Computed values

the reaction N2H4* → NH2NH* + H* on Ir(111) precovered with 1.9 hfac per nm² (1.61 nm² cell, hfac: hexafluoroacetylacetonate) was studied in r²SCAN+rVV10//rev-vdW-DF2 (remark: the same calculation in rev-vdW-DF2 missed its lab check on clean surfaces' barriers; the barrier may be too high, as the path starts above the reactants' lowest state; the clean surface's cell may differ in width), where its ΔE<sub>TS</sub> relative to the clean surface (gas-phase reference for both) equals -0.18 eV.

Within rev-vdW-DF2, the reaction MoO2(acac)2* → MoO(acac)2* + O* on Mo(110) precovered with 1.1 acac per nm² (1.75 nm² cell, acac: acetylacetonate) (remark: this method missed its lab check on clean surfaces' barriers; the saddle has no imaginary mode on a rigid slab; the search may have missed a lower arrangement of the layer; the clean surface's value is doubtful) is found to have a ΔE<sub>TS</sub> relative to the clean surface (gas-phase reference for both) of -0.01 eV.

Within rev-vdW-DF2, the reaction AlH3(N(CH3)3)* → AlH2(N(CH3)3)* + H* on Al-terminated θ-CuAl2(001) precovered with 6.2 I per nm² (periodic surface cell of 1.46 square nanometres) (remark: this method missed its lab check on clean surfaces' barriers; it binds differently on the clean surface) is found to have a ΔE<sub>TS</sub> relative to the clean surface (gas-phase reference for both) of 0.65 eV.

Within RPBE//rev-vdW-DF2, CH<sub>3</sub>CH<sub>2</sub>I(ads) → CH<sub>2</sub>CH<sub>2</sub>I(ads) + H(ads) on Me-amd-precovered (3.1 nm⁻²) Ru(0001) (1.59 nm² cell, Me-amd: N,N'-dimethylacetamidinate) (remark: only an estimate, as no saddle converged; a reactant or product has no intact minimum; the clean surface's cell may differ in width; the clean surface's value is doubtful; further bonds break past the saddle) is found to have a ΔE<sub>TS</sub> relative to the clean surface (gas-phase reference for both) of 2.91 eV.